Simulation summary

formula, symmetry, case, method, remark, result
HfB2, "P6/mmm, hexagonal", "O_i migration, fastest diffusion direction [001], 1 bar O2, dilute limit assumed, compound formation neglected", r²SCAN + harmonic transition-state theory, not checked against measurements, "log10 P (permeability in atoms/m/s, T = 100 °C) -21.6; log10 P (permeability in atoms/m/s, T = 400 °C) -3.9; log10 P (permeability in atoms/m/s, T = 800 °C) 4.3"
wurtzite GaN, -, "defect pair of F in an interstitial position and a substitutional In impurity at the Ga site, charge -1, Cs symmetry, local vibrational mode: the 2nd highest of 7 found about its light atoms, mostly of atoms other than the defect's F", HSE06 at r²SCAN's lattice, further local modes may be missing, mode frequency (harmonic) 824 cm-1